Computed values

- the gas-phase reaction SnMe3(nPr) → SnMe3 + nPr: PBE0-D3(BJ) Sn-C distance to the leaving ligand in the reactant 2.164 Å, total Wiberg-Mayer bond order to the leaving ligand 0.86, relaxed force constant of the bond that breaks 200 N/m, Bader charge on the leaving ligand in the reactant -0.38 e, electronic dissociation energy to unrelaxed fragments 313 kJ/mol